DFT results

DFT (PBE) gives V_In^{×} (site 1 of 3) in In3GaO6 (R3) (simulation box of 40 atoms) a calculated largest energy gap near the Fermi level of 1.145 eV and a calculated E_gap (HOMO-LUMO) of 0.000 eV.

PW91 predicts that a film with its surfaces parallel to the (001) planes of MnO (≈11 Å thick, Mn → Fe substitution at the outermost Mn sites) has a magnetization M of 2.12 μB/atom.

r2SCAN meta-GGA gives an isolated sheet of HfTe2 (P-3m1) (N = 3 layers) a DOS within ~0.2 eV of E_F of 0.212 states/eV per atom.

revPBE+D3 predicts that body-centered cubic K has a DOS within ~0.4 eV of E_F of 0.765 states/eV per atom.